Computed values

| Compound | Symmetry | Case | Theory | Remark | Result |
|---|---|---|---|---|---|
| Ca3Fe2O5Br2 | I4/mmm | - | DFT (PBEsol) | doubtful: two programs disagree under PBEsol | average DOS within approximately ±0.4 eV of the Fermi level 0.418 states/eV per atom |
| orthorhombic SSeU | Pnma | uniaxial [100] strain of +1.5%, laterally clamped | r2SCAN meta-GGA | - | average DOS within approximately ±0.4 eV of the Fermi level 0.491 states/eV per atom; electron spin polarization in an energy window around E$_{F}$ 95.08 %; maximum local spin moment 1.933 Bohr magnetons |
| hexagonal BiP$_{2}$Sc$_{3}$ | P6$_{3}$/mmc | -3% uniaxial strain parallel to [0001] | DFT (PBEsol) | doubtful: the average over energy may be far from the value at the Fermi level itself, and can even change the other way | average DOS within approximately ±0.4 eV of the Fermi level 0.389 states/eV per atom |
| orthorhombic CoNi$_{3}$Si$_{4}$ | Pmc2$_{1}$ | (001) in-plane biaxial strain of -4.5%, no out-of-plane cell relaxation | DFT-LDA | - | average DOS within approximately ±0.4 eV of the Fermi level 0.258 states/eV per atom |
| VCo3 | P63/mmc | +3% biaxial strain in the (0001) plane, other dimensions held | HISS | - | average DOS within approximately ±0.4 eV of the Fermi level 0.289 states/eV per atom |
| Zr8Rh2FeNi | P4212 | -2.25% biaxial strain in the (001) plane, other dimensions held | SG4 | - | average DOS within approximately ±0.4 eV of the Fermi level 1.131 states/eV per atom |
| orthorhombic N$_{2}$PbTi$_{4}$ | Cmcm | - | r2SCAN meta-GGA | - | average DOS within approximately ±0.4 eV of the Fermi level 0.514 states/eV per atom |
| Fe2Ni9As | P4/mmm | at 2.5 GPa | DFT (PBEsol) | - | average DOS within approximately ±0.4 eV of the Fermi level 0.896 states/eV per atom; electron spin polarization in an energy window around E$_{F}$ -45.57 %; maximum local spin moment 2.858 Bohr magnetons; magnetocrystalline anisotropy energy (MAE, easy axis positive) 0.006 meV/atom; K$_{u}$ 0.094 MJ/m³; element-resolved orbital moment for the most magnetic element 0.052 Bohr magnetons |
| tetragonal Cu$_{8}$ScSi$_{8}$U$_{3}$ | I4mm | +4.5% (001) biaxial strain | r2SCAN meta-GGA | - | average DOS within approximately ±0.4 eV of the Fermi level 0.563 states/eV per atom; electron spin polarization in an energy window around E$_{F}$ 41.90 %; maximum local spin moment 2.289 Bohr magnetons; energy relative to the unstrained structure 29.34 meV/atom; mean biaxial stress (tension positive) 6.219 GPa |
| Ca2Y3TiO8 | Cm | on the lattice of Ca2Y3LuO8 | TM | - | average DOS within approximately ±0.4 eV of the Fermi level 0.144 states/eV per atom |
| tetragonal Fe$_{3}$RuTi$_{4}$ | I4/mmm | under an applied pressure of 2 GPa | v2-sregTM | doubtful: the average over energy may be far from the value at the Fermi level itself, and can even change the other way | average DOS within approximately ±0.4 eV of the Fermi level 0.345 states/eV per atom |
| monoclinic As$_{4}$SSc$_{6}$Te | C2/m | +2% uniaxial strain parallel to [001] | r2SCAN meta-GGA | - | average DOS within approximately ±0.4 eV of the Fermi level 0.353 states/eV per atom; energy relative to the unstrained structure 3.548 meV/atom; uniaxial stress σ (positive in tension) 2.715 GPa |
| cubic AgCd$_{2}$Ce | Fm$\bar{3}$m | - | r2SCAN meta-GGA | - | average DOS within approximately ±0.4 eV of the Fermi level 0.700 states/eV per atom; electron spin polarization in an energy window around E$_{F}$ 30.06 %; maximum local spin moment 0.978 Bohr magnetons |
| monoclinic Al$_{7}$Co$_{3}$Ni$_{2}$Pt$_{2}$ | P2/m | - | vdW-DF2 | - | average DOS within approximately ±0.4 eV of the Fermi level 0.500 states/eV per atom; electron spin polarization in an energy window around E$_{F}$ -10.97 %; maximum local spin moment 0.721 Bohr magnetons |
| trigonal Ba$_{3}$FeO$_{6}$Sb$_{2}$ | P$\bar{3}$m1 | - | rMS-RPBEl | - | average DOS within approximately ±0.4 eV of the Fermi level 0.391 states/eV per atom; electron spin polarization in an energy window around E$_{F}$ -46.13 %; maximum local spin moment 3.707 Bohr magnetons |
| NbSe2 | Pa-3 | - | HSE06+D3(BJ) | - | average DOS within approximately ±0.4 eV of the Fermi level 0.644 states/eV per atom; G$_{Hill}$ 37.05 GPa; VRH-averaged elastic modulus E 100.8 GPa; E − E_1T 456.2 meV/atom; ν$_{H}$ 0.361; longitudinal sound speed in the polycrystalline material 5.016 km s⁻¹ |
| monoclinic Ir$_{5}$NiSi$_{6}$ | C2/m | - | DFT (PBEsol) | - | average DOS within approximately ±0.4 eV of the Fermi level 0.238 states/eV per atom |
| monoclinic AlNi$_{3}$Pd$_{3}$Pt | C2/c | - | HSE06 hybrid DFT | - | average DOS within approximately ±0.4 eV of the Fermi level 0.300 states/eV per atom; electron spin polarization in an energy window around E$_{F}$ -21.97 %; maximum local spin moment 0.950 Bohr magnetons |
| tetragonal AuCrPt$_{6}$ | P4/mmm | spin polarisation off | DFT (PBEsol) | - | average DOS within approximately ±0.4 eV of the Fermi level 1.232 states/eV per atom; energy relative to the FM-initialized state 300.6 meV per Cr atom |
| monoclinic AgAuS$_{8}$V$_{4}$ | Cm | under an applied pressure of 3 GPa | DFT-LDA | - | average DOS within approximately ±0.4 eV of the Fermi level 0.578 states/eV per atom |
| triclinic C$_{10}$H$_{6}$Cl$_{2}$AuI$_{4}$N$_{2}$ | P$\bar{1}$ | - | vdW-DF-C09 | - | average DOS within approximately ±0.4 eV of the Fermi level 0.112 states/eV per atom |
| orthorhombic AlFe$_{14}$Sn | Cmmm | (010) in-plane biaxial strain of +2%, no out-of-plane cell relaxation | r2SCAN meta-GGA | - | average DOS within approximately ±0.4 eV of the Fermi level 0.666 states/eV per atom; electron spin polarization in an energy window around E$_{F}$ -53.07 %; maximum local spin moment 2.950 Bohr magnetons; energy relative to the unstrained structure 11.09 meV/atom; mean biaxial stress (tension positive) 6.780 GPa |
| MgCdY6In4 | P4/mmm | - | DFT-LDA | - | average DOS within approximately ±0.4 eV of the Fermi level 0.686 states/eV per atom |
| tetragonal AlRu$_{12}$Si$_{3}$ | P4/mmm | - | DFT (PBEsol) | - | average DOS within approximately ±0.4 eV of the Fermi level 1.419 states/eV per atom |